Calculated properties

Task: estimate the a model fitted to full electron-phonon transport (PBEsol, on bands fitted to HSE06's, with spin-orbit coupling) result for zinc telluride (carriers: both).
Answer: highest direction-averaged electron power factor (PF), modelled by a fit to full matrix elements 8.2 μW/(cm K²) and highest direction-averaged hole power factor (PF), modeled by a fit to full matrix elements 13 μW/(cm K²)

Task: estimate the a model fitted to full electron-phonon transport (PBEsol, on bands fitted to HSE06's) result for ilmenite-type ZnGeO3 [R-3].
Answer: highest direction-averaged electron power factor (PF), modelled by a fit to full matrix elements 4.0 μW/(cm K²)

Task: estimate the a model fitted to full electron-phonon transport (PBEsol, on bands fitted to HSE06's) result for Al4C2SeS [I-4].
Answer: highest direction-averaged electron power factor (PF), modelled by a fit to full matrix elements 9.6 μW/(cm K²)

Task: estimate the a model fitted to full electron-phonon transport (PBEsol, on bands fitted to HSE06's) result for InGeO3 [P-31m, #162].
Answer: highest direction-averaged electron power factor (PF), modelled by a fit to full matrix elements 3.8 μW/(cm K²)

Q: What does a model fitted to full electron-phonon transport (PBEsol, on bands fitted to HSE06's, with spin-orbit coupling) give for Cs2HgGeTe4 [I-42m, #121]?
A: The highest direction-averaged electron power factor (PF), modelled by a fit to full matrix elements is 4.8 μW/(cm K²).

Q: What does a model fitted to full electron-phonon transport (PBEsol, on bands fitted to HSE06's) give for Cd4OS3 [P-43m]?
A: The highest direction-averaged electron power factor (PF), modelled by a fit to full matrix elements is 5.2 μW/(cm K²).

Task: estimate the a model fitted to full electron-phonon transport (PBEsol, on bands fitted to HSE06's) result for Ca4ZnO5 [I4].
Answer: highest direction-averaged electron power factor (PF), modelled by a fit to full matrix elements 2.1 μW/(cm K²)

Q: What does a model fitted to full electron-phonon transport (PBEsol, on bands fitted to HSE06's) give for aluminum arsenide?
A: The highest direction-averaged electron power factor (PF), modelled by a fit to full matrix elements is 30 μW/(cm K²).

Task: estimate the a model fitted to full electron-phonon transport (PBEsol, on bands fitted to HSE06's, with spin-orbit coupling) result for BaAgP [P63/mmc].
Answer: highest direction-averaged electron power factor (PF), modelled by a fit to full matrix elements 15 μW/(cm K²)

Task: estimate the a model fitted to full electron-phonon transport (PBEsol, on bands fitted to HSE06's, with spin-orbit coupling) result for Bi2OS2 [P4/nmm].
Answer: highest direction-averaged electron power factor (PF), modelled by a fit to full matrix elements 21 μW/(cm K²)

Q: What does a model fitted to full electron-phonon transport (PBEsol, on bands fitted to HSE06's) give for Li2BaSnTe4 [I-42m, #121]?
A: The highest direction-averaged electron power factor (PF), modelled by a fit to full matrix elements is 4.3 μW/(cm K²).